SevenNet-l3i5 (machine-learned potential) run on MnCdSeTe (Cm), -1.5% uniaxial strain along [100] finished: strain energy Es = 0.704 meV/atom, axial stress under uniaxial loading (tensile positive) = -0.478 GPa
GFN1-xTB (tight binding) run on rock-salt PbSe (Fm-3m), -1.6% uniaxial strain along [110] finished: strain energy Es = 1.323 meV/atom, axial stress under uniaxial loading (tensile positive) = -1.046 GPa
DFT-PBE run on BaAlSiH (P3m1), -1.6% biaxial strain in the (0001) plane (remark: doubtful: it includes the strain energy of another functional's geometry) finished: strain energy Es = 8.865 meV/atom
PET-OMat-S (machine-learned potential) run on ZnMgSe2 (R-3m), -2% uniaxial strain along [0001] finished: strain energy Es = 2.381 meV/atom, axial stress under uniaxial loading (tensile positive) = -1.903 GPa
DFT-PBE run on AlGaAs2 (P3m1), -0.8% biaxial strain in the (0001) plane finished: strain energy Es = 1.489 meV/atom, direction-averaged in-plane stress σip (positive for tension) = -1.249 GPa
DFT-r2SCAN run on Mo6InS8 (R-3), -1.5% biaxial strain in the (0001) plane finished: strain energy Es = 2.515 meV/atom, direction-averaged in-plane stress σip (positive for tension) = -1.399 GPa
DFT (LDA) run on BAs (boron monoarsenide) (P63/mmc), +4.5% uniaxial strain along [11-20] finished: strain energy Es = 33.57 meV/atom, axial stress under uniaxial loading (tensile positive) = 13.25 GPa
GFN1-xTB (tight binding) run on rutile titanium(IV) oxide, +1% uniaxial strain along [001] finished: strain energy Es = 0.721 meV/atom, axial stress under uniaxial loading (tensile positive) = 2.438 GPa
DFT (LDA) run on Ti2S3O (Amm2), +1.6% uniaxial strain along [010] (remark: doubtful: it includes the strain energy of another functional's geometry) finished: strain energy Es = 5.446 meV/atom
PET-OMat-S (machine-learned potential) run on MnHfSr2O6 (P4/mmm), +2.4% biaxial strain in the (001) plane, other dimensions held (remark: not the ground state) finished: strain energy Es = 15.60 meV/atom, direction-averaged in-plane stress σip (positive for tension) = 7.493 GPa
DFT-PBEsol run on Mg2GeSiN4 (P21), +1% biaxial strain in the (010) plane, other dimensions held (remark: doubtful) finished: strain energy Es = 2.736 meV/atom
r2SCAN+rVV10 run on NbTiSe3Te (P3m1), +1.5% biaxial strain in the (0001) plane, other dimensions held finished: strain energy Es = 5.166 meV/atom, direction-averaged in-plane stress σip (positive for tension) = 2.438 GPa